Crystal  Symmetry  Functional  Shear modulus [GPa]  Young's modulus of elasticity [GPa]
LiRh3O6 (lithium rhodium oxide)  Pnma  r²SCAN  72  189
Bi2NiO4 (bismuth nickel oxide)  P4/ncc  r²SCAN  35  90